Simulation summary

rev-vdW-DF2//r²SCAN+rVV10 run on clean RuO₂(110), reaction MeOH → OMe* + H* (dissociative adsorption), surface cell area 1.18 nm² (remark: r2SCAN+rVV10 missed its lab check on barriers; its electronic state is in doubt; r2SCAN+rVV10's magnetism here may be an artefact) finished: activation energy with respect to the adsorbed reactant = 0.06 eV, energy of the transition state above the separated reactants = -1.47 eV, energy barrier of the reverse step = 0.19 eV
HISS run on N vacancy in the near-interface region of Si₃N₄ on polar-face Al₀.₂₅Ga₀.₇₅N, d = 1.5 Å into a-Si₃N₄ from the metal-polar (0001) Al₀.₂₅Ga₀.₇₅N interface (#1), site coordinated by 1 Ga and 2 Si (remark: one site in one model; a metastable level in HSE06; the defect moves or rebonds away from this site; not converged with the cell's size; the same calculation in HSE06 missed its lab check) finished: ε(+1/0) − E_VBM, Al₀.₂₅Ga₀.₇₅N = 3.28 eV, ε(0/-1) − E_VBM, Al₀.₂₅Ga₀.₇₅N = 2.72 eV
HSE06 run on rutile germania, tin-for-germanium substitution adjacent to a vacant germanium site, in the most stable geometry along its diffusion pathway (remark: a rival form or path lies close; not checked against measurements) finished: trace of the relaxation volume tensor for q = -4, E_F at the VBM = 19.1 Å3, relaxation volume for q = -4, E_F at the CBM = -14.7 Å3
LC-ωPBE-D3(BJ)/SMD//B3LYP-D4 run on wet-etch step in which water, helped by HF, breaks the Si-O bond of Si(OH)₃-OH in aqueous solution, explicit solvation by 3 further H2O, 1 mol dm⁻³ etchant, associative mechanism as an alternative to the lowest route found (remark: this method missed its lab check) finished: maximum Gibbs energy rise from the reactants or any minimum to a later transition state at 25 °C = 85.6 kJ/mol
r²SCAN with semicore states run on amorphous gallium-zinc oxide (5:1 Ga:Zn), O atom (bonded to 1 Ga and 2 Zn at 1.81 to 1.95 Å), melt-quench model no. 4, without defects (remark: such values missed their lab check; a learned potential made the glass) finished: ¹⁷O QCC (C_Q) = 5.19 MHz
r2SCAN run on bulk GaN (P63mc) in which zirconium occupies 6.25% of the gallium positions (impurity density 2.7×10²¹ cm⁻³), host at its undoped r2SCAN lattice constants, with an ordered array of neutral impurities (remark: not checked against measurements; dopant states pin the Fermi level, so the carrier count is an estimate) finished: difference in Fermi level depth in the conduction band (with SOC minus without, undoped host, rigid bands, equal electron count) = 0.001 eV
RPBE on r²SCAN geometries run on Sn on Ru's site in amorphous Ru80P20, mean over sites (remark: not checked against measurements; a learned potential made the glass) finished: substitution energy relative to bulk Sn and bulk Ru = 0.11 eV
RPBE//r²SCAN+rVV10 run on H-terminated Si(110) (one H per surface Si atom), etch step (*Si)(*SiH)2Si• + COF2(g) → (*Si)(*SiH)2SiF + COF(g) (the dangling bond taking F from COF2), 1.25 nm² supercell (remark: not checked against measurements) finished: energy change on adsorption of the intact reactant (negative if bound) = 0.08 eV, reaction energy from separated reactants to separated products = -0.45 eV, reaction energy from separated reactants to adsorbed products = -0.37 eV, E_des of the gaseous product = -0.08 eV
ωB97M-V/SMD//B3LYP-D4 run on aqueous cleavage of the Si-N bond of Si(OPO(OH)2)(OH)2-NHSiH3 (a cluster model of nitride in phosphoric acid) by HO2⁻ (keeping its O-O bond), 3 extra explicit H2O, [etchant] = 1 M, associative pathway (remark: this method missed its lab check; the change with temperature is unreliable; ωB97M-V's Si-N barriers are far below those from measured etch rates) finished: maximum Gibbs energy rise from the reactants or any minimum to a later transition state at 80 °C = 58.3 kJ/mol, log10 of the pseudo-first-order Eyring rate constant per bond in s⁻¹ at 80 °C and 1 mol/L etchant = 4.2
RPBE on r²SCAN geometries run on zirconium carbide (ZrC) (Fm3̄m), silver-for-carbon substitution, rich limits from the elemental reference phases or the onset of spontaneous vacancy formation, neglecting secondary compound phases (remark: not checked against measurements) finished: Ag impurity formation energy in the Zr-rich limit, referenced to bulk Ag = 3.47 eV, Ag impurity formation energy in the C-rich limit, referenced to bulk Ag = 4.34 eV
r²SCAN+rVV10 run on a single Nb adatom on Ta(110), unreacted with the surface (remark: this method missed its lab check) finished: adsorption energy relative to the isolated gas-phase atom (positive = exothermic) = 5.81 eV
RPBE//r²SCAN+rVV10 run on Rh(100) + 7.0 Cl/nm² (adsorbed on the bare surface), reaction 1/2 Cl2(g) → Cl(surface), surface unit cell of 1.15 nm² (remark: r2SCAN+rVV10 missed its lab check; r2SCAN+rVV10's magnetism here may be an artefact) finished: mean reaction energy between zero coverage and this coverage = -1.55 eV, ΔE_r averaged over the coverage interval starting at 3.5 nm⁻² and ending at this coverage = -1.29 eV